wurtzite Al0.67Sc0.33N with Hf on 4.17% of the cation sites and C on 4.17% of the anion sites, stress-free, one quasi-random Al30Sc16Hf2C2N46 cell, single domain | PBEsol (remark: the same calculation in r2SCAN+rVV10 missed its lab check) | d33 piezoelectric coefficient 40.0 pm/V | d31 piezoelectric coefficient -13.7 pm/V | d15 piezoelectric coefficient -1.9 pm/V | clamped-film piezoelectric coefficient d33,f along c 18.48 pm/V